{"compound": "B1 mercuric telluride", "system": "relaxed from P3121", "method": "DFT (PBEsol)", "remark": "doubtful: the cell's symmetry or starting geometry may have kept it from a lower structure", "DOS within ~0.4 eV of EF [states/eV per atom]": 0.512}
{"compound": "Pd₅Al₃ intermetallic", "space_group": "Pbam, no. 55", "system": "ε_biax = +3% in the (010) plane", "method": "DFT-LDA", "DOS within ~0.4 eV of EF [states/eV per atom]": 0.355}
{"compound": "niobium titanium tungsten nitride (Nb₂Ti₃W₃N₈)", "space_group": "P3m1, no. 156", "system": "ε_biax = +1% in the (0001) plane", "method": "DFT (PBEsol)", "DOS within ~0.4 eV of EF [states/eV per atom]": 0.347, "strain energy [meV atom⁻¹]": 4.463, "mean in-plane stress σ∥ (positive = tensile) [GPa]": 7.295}
{"compound": "AgCu₂Al intermetallic", "space_group": "Imm2, no. 44", "system": "[001] axis strained by -2.4%, remaining dimensions unchanged", "method": "DFT (PBEsol)", "DOS within ~0.4 eV of EF [states/eV per atom]": 0.288, "uniaxial stress σ (positive in tension) [GPa]": -4.386}
{"compound": "CsCl-type MnAu", "system": "+3% (111) biaxial strain, out-of-plane dimension fixed", "method": "DFT (PBE)", "DOS within ~0.4 eV of EF [states/eV per atom]": 0.588, "maximum local spin moment [μB]": 3.889, "strain energy [meV atom⁻¹]": 23.39, "mean in-plane stress σ∥ (positive = tensile) [GPa]": 6.990, "experiment": "unstrained MnAu (body-centred tetragonal, c/a < 1, P4/mmm): ordered moment = 4.2 μB (for Mn)"}
{"compound": "hafnium zirconium nitride (Hf₅ZrN₆)", "space_group": "P3̄m1, no. 164", "method": "DFT (PBE)", "DOS within ~0.4 eV of EF [states/eV per atom]": 0.320}
{"compound": "La3BiAl2O9", "space_group": "P4/mmm", "method": "DFT (PBEsol)", "remark": "doubtful", "DOS within ~0.4 eV of EF [states/eV per atom]": 0.253}
{"compound": "HfMn₂ intermetallic", "space_group": "P6₃/mmc, no. 194", "system": "ε_biax = +2% in the (112̄0) plane", "method": "PBEsol+SOC", "DOS within ~0.4 eV of EF [states/eV per atom]": 1.239}
{"compound": "hafnium cobalt germanide (HfCo₆Ge₆)", "space_group": "P6/mmm, no. 191", "system": "[112̄0] axis strained by +2%, remaining dimensions unchanged", "method": "DFT (PBEsol)", "DOS within ~0.4 eV of EF [states/eV per atom]": 0.725, "strain energy [meV atom⁻¹]": 4.824, "uniaxial stress σ (positive in tension) [GPa]": 6.037}
{"compound": "HfAu₃ intermetallic", "space_group": "R3̄m, no. 166", "method": "DFT (r2SCAN)", "DOS within ~0.4 eV of EF [states/eV per atom]": 0.587}
{"compound": "Cu₆SeS₅", "space_group": "Cm, no. 8", "system": "ε_biax = -1.6% in the (010) plane", "method": "DFT (r2SCAN)", "DOS within ~0.4 eV of EF [states/eV per atom]": 0.344, "strain energy [meV atom⁻¹]": 4.206, "mean in-plane stress σ∥ (positive = tensile) [GPa]": -2.278}
{"compound": "titanium germanide (Ti₅Ge₃)", "space_group": "P6₃/mcm, no. 193", "system": "+2% (0001) biaxial strain, out-of-plane dimension fixed", "method": "DFT (PBEsol)", "DOS within ~0.4 eV of EF [states/eV per atom]": 0.746, "strain energy [meV atom⁻¹]": 12.71, "mean in-plane stress σ∥ (positive = tensile) [GPa]": 7.151}
{"compound": "iron monoantimonide", "space_group": "Cmcm, no. 63", "system": "+1% (001) biaxial strain, out-of-plane dimension fixed", "method": "rSCAN", "DOS within ~0.4 eV of EF [states/eV per atom]": 0.687, "maximum local spin moment [μB]": 2.206}
{"compound": "ZrTiTe4", "space_group": "Cmc21", "method": "vdW-DF-C09", "DOS within ~0.4 eV of EF [states/eV per atom]": 0.625}
{"compound": "tungsten titanium vanadium oxide (WTi₂VO₈)", "space_group": "Pm, no. 6", "method": "LDA+U", "DOS within ~0.4 eV of EF [states/eV per atom]": 0.164, "DOS spin polarization near EF [%]": 19.75, "maximum local spin moment [μB]": 1.736}
{"compound": "NiAs-type CrTe", "space_group": "P63/mmc", "system": "spins ferromagnetic", "method": "DFT (r2SCAN)", "DOS within ~0.4 eV of EF [states/eV per atom]": 0.430, "DOS spin polarization near EF [%]": 67.33, "maximum local spin moment [μB]": 3.522, "experiment": "CrTe (NiAs type, P63/mmc): ordered moment = 2.45 μB (for Cr)"}
{"compound": "vanadium tantalum carbide (VTaC₂)", "space_group": "P6̄, no. 174", "system": "ε_biax = +1.2% in the (112̄0) plane", "method": "DFT (r2SCAN)", "remark": "doubtful: the average over energy may be far from the value at the Fermi level itself, and can even change the other way", "DOS within ~0.4 eV of EF [states/eV per atom]": 0.427}
{"compound": "GaB₅N₃P₃", "space_group": "P3m1, no. 156", "system": "1.5 GPa", "method": "DFT-LDA", "DOS within ~0.4 eV of EF [states/eV per atom]": 0.101}
{"compound": "AlBP₂", "space_group": "P6̄m2, no. 187", "method": "DFT (r2SCAN)", "remark": "doubtful: the cell's symmetry or starting geometry may have kept it from a lower structure", "DOS within ~0.4 eV of EF [states/eV per atom]": 0.289}
{"compound": "Hf5CuSn3", "space_group": "P63/mcm", "system": "at 8 GPa", "method": "DFT (PBEsol)", "DOS within ~0.4 eV of EF [states/eV per atom]": 0.663}
{"compound": "Ge2Si5C5", "space_group": "Cm", "system": "+3.38% shear strain between [010] and [100]", "method": "GFN1-xTB (tight binding)", "DOS within ~0.4 eV of EF [states/eV per atom]": 0.169}
{"compound": "tantalum molybdenum carbide (Ta₃Mo₃C₄)", "space_group": "P3m1, no. 156", "system": "ε_biax = +0.8% in the (0001) plane", "method": "DFT (PBE)", "DOS within ~0.4 eV of EF [states/eV per atom]": 0.475, "strain energy [meV atom⁻¹]": 2.212, "mean in-plane stress σ∥ (positive = tensile) [GPa]": 3.939}
{"compound": "TaVNbCN2", "space_group": "Amm2", "system": "+1.5% biaxial strain in the (010) plane", "method": "DFT-LDA", "DOS within ~0.4 eV of EF [states/eV per atom]": 0.307}
{"compound": "Ga₂SbB₃N₆", "space_group": "P3m1, no. 156", "method": "revTPSS", "DOS within ~0.4 eV of EF [states/eV per atom]": 0.137}
{"compound": "cobalt nickel silicide (Co₃NiSi₈)", "space_group": "Pm3̄m, no. 221", "system": "ε_biax = -4.5% in the (110) plane", "method": "DFT (PBE)", "DOS within ~0.4 eV of EF [states/eV per atom]": 0.273, "strain energy [meV atom⁻¹]": 59.50, "mean in-plane stress σ∥ (positive = tensile) [GPa]": -17.97}
{"compound": "ZrNbO4", "space_group": "Pmc21", "method": "WC", "remark": "doubtful", "DOS within ~0.4 eV of EF [states/eV per atom]": 0.434}
{"compound": "ordered Ta₀.₅Nb₀.₅Co₂", "space_group": "P6̄m2, no. 187", "system": "ε_biax = -2.4% in the (0001) plane", "method": "DFT (PBEsol)", "remark": "doubtful", "DOS within ~0.4 eV of EF [states/eV per atom]": 1.400, "maximum local spin moment [μB]": 0.051, "strain energy [meV atom⁻¹]": 21.69, "mean in-plane stress σ∥ (positive = tensile) [GPa]": -12.11}
{"compound": "Hf2Zr3Ti3Si8", "space_group": "Pmm2", "system": "at 9 GPa", "method": "optB88-vdW", "remark": "doubtful: the cell's symmetry or starting geometry may have kept it from a lower structure", "DOS within ~0.4 eV of EF [states/eV per atom]": 0.510}
{"compound": "AgCu5Sn2", "space_group": "Pm", "system": "+3% biaxial strain in the (100) plane", "method": "DFT (PBEsol)", "DOS within ~0.4 eV of EF [states/eV per atom]": 0.265, "strain energy [meV atom⁻¹]": 11.01, "mean in-plane stress σ∥ (positive = tensile) [GPa]": 4.265}
{"compound": "vanadium tin sulfide (VSnS₄)", "space_group": "P2/m, no. 10", "system": "at the lattice parameters of VSnSe₄", "method": "DFT (r2SCAN)", "DOS within ~0.4 eV of EF [states/eV per atom]": 0.519, "maximum local spin moment [μB]": 1.195}
{"compound": "zirconium niobium tantalum silicide (ZrNb₂TaSi₈)", "space_group": "C222, no. 21", "method": "DFT (r2SCAN)", "DOS within ~0.4 eV of EF [states/eV per atom]": 0.269}
{"compound": "skutterudite BaFe₄Sb₁₂", "method": "RPBE", "remark": "doubtful", "DOS within ~0.4 eV of EF [states/eV per atom]": 0.509, "DOS spin polarization near EF [%]": -73.30}